Calculated properties

optB86b-vdW predicts that a parallel WSi₂N₄ bilayer sliding from AbBcBbA BcCaCcB to AbBcBbA CaAbAaC stacking (biaxial strain of -2%, stacking sequence read from the bottom up, capital letters denote anions) (remark: not checked against measurements; this method probably binds layers somewhat too strongly) has an interlayer binding energy E_b of 27.38 meV Å⁻², a sliding energy barrier of 9.99 meV per unit cell and an E_barrier/A for interlayer sliding of 1.420 meV Å⁻². DFT-LDA gives an antiparallel bilayer of GaSe-type InS on ZrSe2 sliding from AbC AccA to AbC BaaB stacking (stacking listed bottom to top, anions in uppercase, layers strained to a common in-plane lattice constant) (remark: not checked against measurements; the LDA lacks long-range dispersion) an interlayer binding energy (in AbC AccA stacking) of 11.36 meV/Å². rev-vdW-DF2 gives an 8-layer stack of WS2 in AbA BcB CaC AbA BcB CaC AbA BcB stacking (sites lettered from the bottom, anions in capitals) (remark: not checked against measurements; this method probably binds layers somewhat too strongly) an interlayer binding energy E_b per interface of 22.61 meV Å⁻². optB86b-vdW predicts that a 0°-aligned BN bilayer undergoing interlayer slip from Ab-Bc to Ab-Ca stacking (biaxial strain of +2%, stacking sequence read from the bottom up, capital letters denote anions) (remark: not checked against measurements; this method probably binds layers somewhat too strongly) has an interlayer binding energy E_b of 23.66 meV Å⁻², a sliding energy barrier of 4.84 meV per unit cell and an E_barrier/A for interlayer sliding of 0.852 meV Å⁻². DFT-LDA predicts that a bilayer of α-In2Se3-type In2Te3 (fourfold side up) on α-In2Se3-type In2Te3 (fourfold side down) sliding from AbBcA BaCcB to AbBcA CbAaC stacking (sites lettered from the bottom, anions in capitals) (remark: not checked against measurements; a layer's own planes slip at some shifts, so it may keep its form only by symmetry; the LDA lacks long-range dispersion) has an interlayer binding energy E_b of 14.41 meV Å⁻². r2SCAN+rVV10 predicts that the PtS₂/Al₂Te₃ heterobilayer with polar α-In₂Se₃-type Al₂Te₃ (cells: 2×2 on √3×√3, twist: 30°, polar layer: strained to match, dipole toward PtS₂, fourfold side at the interface) (remark: not checked against measurements; rough, as the gap is nearly or fully closed) has an interlayer binding energy E_b of 13.51 meV Å⁻², an interlayer separation measured between the facing planes of atoms of 3.590 Å, a change in electrostatic potential from the vacuum below to the vacuum above of 1.169 V and a Δn_e (polar layer → PtS₂) of 6.87 ×10¹² cm⁻². optB86b-vdW gives an antiparallel (AP) bilayer with CdCl₂ above ZrSe₂ in the sliding transition from initial AbC AcB to final AbC BaC stacking (stacking listed bottom to top, anions in uppercase, layers strained to a common in-plane lattice constant) (remark: not checked against measurements; sensitive to the choice of valence shells) a binding energy between the layers in the AbC AcB stacking of 17.96 meV Å⁻², a sliding energy barrier from AbC AcB stacking of 17.75 meV per unit cell, a ΔE_b/A for sliding out of AbC AcB stacking of 1.433 meV Å⁻², a sliding energy barrier from AbC BaC stacking of 8.48 meV per unit cell and a peak interlayer shear stress (AbC AcB start) of 302 MPa. optB86b-vdW predicts that a bilayer of WSSe (Se-W-S from the bottom) on WSSe (S-W-Se from the bottom) sliding from AbA BcB to AbA CaC stacking (at +2% biaxial strain, sites lettered from the bottom, anions in capitals) (remark: not checked against measurements; sensitive to the choice of valence shells) has an interlayer binding energy E_b of 24.13 meV Å⁻², a sliding energy barrier of 15.30 meV per unit cell, an E_barrier/A for interlayer sliding of 1.626 meV Å⁻² and an interlayer shear strength of 433 MPa. rev-vdW-DF2 predicts that a 5-layer WSe₂ stack with stacking sequence AbA BaB CbC BcB CbC from bottom to top (site letters run upward through the stack, cations lowercase and anions uppercase) (remark: not checked against measurements; sensitive to the choice of valence shells) has an interlayer binding energy E_b per interface of 22.95 meV Å⁻². DFT-LDA predicts that a bilayer of SnSSe (S-Sn-Se from the bottom) on SnSSe (Se-Sn-S from the bottom) sliding from AcB CbA to AcB AcB stacking (site letters run upward through the stack, cations lowercase and anions uppercase) (remark: not checked against measurements; the LDA lacks long-range dispersion) has an interlayer binding energy (in AcB AcB stacking) of 12.36 meV/Å². optB86b-vdW predicts that monolayer H-MoTe2 on a polar monolayer of α-In2Se3-type Ga2Te3 (2×2 on √3×√3 cells, rotated by 30°, the polar layer strained to fit, the polar layer's dipole away from H-MoTe2, which lies on its sixfold side) (remark: not checked against measurements; rough, as the gap is nearly or fully closed; sensitive to the choice of valence shells) has an interlayer binding energy E_b of 19.49 meV Å⁻² and an interlayer separation measured between the facing planes of atoms of 3.650 Å. rev-vdW-DF2 predicts that the GaS/Ga₂Te₃ heterobilayer with polar α-In₂Se₃-type Ga₂Te₃ (cells: 2×2 on √3×√3, twist: 30°, polar layer: strained to match, dipole toward GaS, fourfold side at the interface) (remark: not checked against measurements; sensitive to the choice of valence shells) has an interlayer binding energy E_b of 12.64 meV Å⁻² and an interlayer separation measured between the facing planes of atoms of 3.590 Å. rev-vdW-DF2 gives a bilayer of GaSe-type Ga2SSe (Se-Ga-Ga-S from the bottom) on GaS sliding from AbbA BccB to AbbA CaaC stacking (stacking listed bottom to top, anions in uppercase, layers strained to a common in-plane lattice constant) (remark: not checked against measurements; sensitive to the choice of valence shells) an interlayer binding energy (in AbbA CaaC stacking) of 15.92 meV/Å², a sliding barrier (out of AbbA CaaC stacking) of 14.39 meV per unit cell, a sliding barrier per area (out of AbbA CaaC stacking) of 1.251 meV/Å², a sliding barrier (out of AbbA BccB stacking) of 11.23 meV per unit cell and a peak interlayer shear stress (out of AbbA CaaC stacking) of 290 MPa.